Calculations on monoclinic La<sub>2</sub>CuSi<sub>2</sub> (#12) with DFT (PBEsol) yield an enthalpy of formation of -0.68 eV/atom.

Calculations on hexagonal Hf<sub>5</sub>AlC<sub>2</sub> (#187) with DFT (PBEsol) yield an enthalpy of formation of -0.63 eV/atom.

Calculations on NbMo (Cmmm) with PET-OMAD-S (machine-learned potential) yield an enthalpy of formation of -0.06 eV/atom.

Calculations on triclinic Rh<sub>4</sub>Pt<sub>6</sub>Ni<sub>2</sub>CuAu<sub>3</sub> (#1) with DFT-LDA (remark: doubtful: it includes the strain energy of another functional's geometry) yield an enthalpy of formation of 0.07 eV/atom.